DFT results

crystal, case, functional, remark, result
clean Au(111), "ordered monolayer of the alkyne C10H18 (R-C≡CH → RCC* + ½ H2, R = octyl), coverage 5.49 molecules nm⁻², 2 per surface cell", r2SCAN+rVV10 on rev-vdW-DF2 geometries, not checked against measurements; without the herringbone reconstruction, reaction energy per molecule relative to the uncoated surface and gas-phase molecules (negative = favorable) -0.49 eV; Φ_bare 5.28 eV
bare (111) surface of Cu2O, "ordered monolayer of the carboxylic acid C7H5F9O2 (R-COOH → RCOO* + H*, R = 1H,1H,2H,2H-perfluorohexyl, H* on a surface anion), coverage 3.23 molecules nm⁻², 1 per surface cell", r2SCAN+rVV10 on rev-vdW-DF2 geometries, "not checked against measurements; a non-stoichiometric surface may be more stable; protons moved, so the layer isn't quite the equation's product; includes a rearrangement of the surface", reaction energy per molecule relative to the uncoated surface and gas-phase molecules (negative = favorable) -2.15 eV
bare Ru(0001), "ordered monolayer of the amine C6H7N (R-NH2 → RNH2*, R = phenyl), 3.17 molecules per nm², 1 per cell", BEEF-vdW on rev-vdW-DF2 geometries, not checked against measurements, reaction energy per molecule relative to the uncoated surface and gas-phase molecules (negative = favorable) -0.87 eV; Φ_bare 5.23 eV
clean Mo(110), "ordered monolayer of the phosphonic acid C6H7O3P (R-PO(OH)2 → RPO3* + H2, R = phenyl), coverage 3.58 molecules nm⁻², 1 per surface cell", BEEF-vdW on rev-vdW-DF2 geometries, not checked against measurements, reaction energy per molecule relative to the uncoated surface and gas-phase molecules (negative = favorable) -3.25 eV; Φ_bare 4.79 eV
adsorbate-free anatase TiO2(101), "ordered monolayer of the carboxylic acid C11H5F17O2 (R-COOH → RCOO* + H*, R = 1H,1H,2H,2H-perfluorodecyl, H* on a surface anion), coverage 2.58 molecules nm⁻², 1 per surface cell", BEEF-vdW on rev-vdW-DF2 geometries, not checked against measurements, reaction energy per molecule relative to the uncoated surface and gas-phase molecules (negative = favorable) -1.75 eV
clean Ag(111), "ordered monolayer of the thiol C12H26S (R-SH → RS* + ½ H2, R = dodecyl), coverage 5.56 molecules nm⁻², 2 per surface cell", rev-vdW-DF2, not checked against measurements; without the metal adatoms that real thiolates bind, reaction energy per molecule relative to the uncoated surface and gas-phase molecules (negative = favorable) -1.62 eV; area-normalised energy of reaction between the uncoated substrate and the vapour (negative when exothermic) -9.0 eV/nm²
clean Cu(111), "ordered monolayer of the sulfonic acid C12H26O3S (R-SO3H → RSO3* + ½ H2, R = dodecyl), coverage 5.21 molecules nm⁻², 2 per surface cell", rev-vdW-DF2, not checked against measurements, reaction energy per molecule relative to the uncoated surface and gas-phase molecules (negative = favorable) -1.84 eV; area-normalised energy of reaction between the uncoated substrate and the vapour (negative when exothermic) -9.6 eV/nm²; Φ_bare 5.07 eV
clean Co(0001), "ordered monolayer of the thiol C8H18S (R-SH → RS* + ½ H2, R = octyl), coverage 5.44 molecules nm⁻², 2 per surface cell", BEEF-vdW on rev-vdW-DF2 geometries, not checked against measurements, reaction energy per molecule relative to the uncoated surface and gas-phase molecules (negative = favorable) -1.68 eV; Φ_bare 5.14 eV
bare monoclinic HfO2(001), "ordered monolayer of the phosphonic acid C6H7O3P (R-PO(OH)2 → RPO3H* + H*, R = phenyl, H* on a surface anion), 3.79 molecules per nm², 2 per cell", optB88-vdW on rev-vdW-DF2 geometries, not checked against measurements; includes a rearrangement of the surface, reaction energy per molecule relative to the uncoated surface and gas-phase molecules (negative = favorable) -3.94 eV
bare (10-10) surface of AlN, "ordered monolayer of the thiol C12H26S (R-SH → RS* + H*, R = dodecyl, H* on a surface anion), coverage 4.32 molecules nm⁻², 2 per surface cell", r2SCAN+rVV10 on rev-vdW-DF2 geometries, not checked against measurements, reaction energy per molecule relative to the uncoated surface and gas-phase molecules (negative = favorable) -4.08 eV
bare wurtzite ZnO(10-10), "ordered monolayer of the thiol C4H10S (R-SH → RS* + H*, R = butyl, H* on a surface anion), coverage 2.98 molecules nm⁻², 1 per surface cell", r2SCAN+rVV10 on rev-vdW-DF2 geometries, not checked against measurements, reaction energy per molecule relative to the uncoated surface and gas-phase molecules (negative = favorable) -2.36 eV
bare W(110), "ordered monolayer of the thiol C6H6S (R-SH → RS* + ½ H2, R = phenyl), 3.54 molecules per nm², 1 per cell", r2SCAN+rVV10 on rev-vdW-DF2 geometries, not checked against measurements, reaction energy per molecule relative to the uncoated surface and gas-phase molecules (negative = favorable) -2.97 eV; Φ_bare 5.01 eV
bare α-Al2O3(0001), "ordered monolayer of the alcohol C10H5F17O (R-OH → RO* + H*, R = 1H,1H,2H,2H-perfluorodecyl, H* on a surface anion), 2.04 molecules per nm², 2 per cell", optB88-vdW on rev-vdW-DF2 geometries, "not checked against measurements; a surface atom has sunk, which raises the work function, and another form may be as low", reaction energy per molecule relative to the uncoated surface and gas-phase molecules (negative = favorable) -3.37 eV
H:Si(100)-(2×1) with one Si–H bond per dimer atom, "ordered monolayer of the alkyne C14H26 (Si-H* + R-C≡CH → Si-CH=CHR*, R = dodecyl), coverage 3.38 molecules nm⁻², 2 per surface cell", r2SCAN+rVV10 on rev-vdW-DF2 geometries, not checked against measurements, reaction energy per molecule relative to the uncoated surface and gas-phase molecules (negative = favorable) -3.06 eV
bare monoclinic WO3(001), "ordered monolayer of the thiol C11H24S (R-SH → RS* + H*, R = undecyl, H* on a surface anion), 3.69 molecules per nm², 2 per cell", optB88-vdW on rev-vdW-DF2 geometries, "not checked against measurements; protons moved, so the layer isn't quite the equation's product", reaction energy per molecule relative to the uncoated surface and gas-phase molecules (negative = favorable) -2.24 eV
pristine (-111) facet of monoclinic-phase ZrO2, "ordered monolayer of the sulfonic acid C8H18O3S (R-SO3H → RSO3* + H*, R = octyl, H* on a surface anion), coverage 4.51 molecules nm⁻², 2 per surface cell", optB88-vdW on rev-vdW-DF2 geometries, not checked against measurements, reaction energy per molecule relative to the uncoated surface and gas-phase molecules (negative = favorable) -3.17 eV
bare (100) surface of TiN, "ordered monolayer of the thiol C8H18S (R-SH → RS* + ½ H2, R = octyl), coverage 3.74 molecules nm⁻², 1 per surface cell", r2SCAN+rVV10 on rev-vdW-DF2 geometries, not checked against measurements, reaction energy per molecule relative to the uncoated surface and gas-phase molecules (negative = favorable) -1.90 eV; Φ_bare 2.79 eV
bare rutile SnO2(110), "ordered monolayer of the thiol C18H38S (R-SH → RS* + H*, R = octadecyl, H* on a surface anion), coverage 3.11 molecules nm⁻², 2 per surface cell", r2SCAN+rVV10 on rev-vdW-DF2 geometries, not checked against measurements; sensitive to the slab's thickness, reaction energy per molecule relative to the uncoated surface and gas-phase molecules (negative = favorable) -3.53 eV
α-cristobalite SiO2(101) with 4.9 single silanols per nm², "ordered monolayer of the silanetriol C6H3F5O3Si (O-H* + R-Si(OH)3 → O-Si(OH)2R* + H2O, R = pentafluorophenyl), 2.45 molecules per nm², 1 per cell", BEEF-vdW on rev-vdW-DF2 geometries, not checked against measurements; the silanes aren't cross-linked, reaction energy per molecule relative to the uncoated surface and gas-phase molecules (negative = favorable) -0.98 eV
H:Ge(100)-(2×1) with one Ge–H bond per dimer atom, "ordered monolayer of the alkene C12H7F17 (Ge-H* + R-CH=CH2 → Ge-CH2CH2R*, R = 1H,1H,2H,2H-perfluorodecyl), coverage 3.13 molecules nm⁻², 2 per surface cell", rev-vdW-DF2, not checked against measurements, reaction energy per molecule relative to the uncoated surface and gas-phase molecules (negative = favorable) -1.97 eV; area-normalised energy of reaction between the uncoated substrate and the vapour (negative when exothermic) -6.2 eV/nm²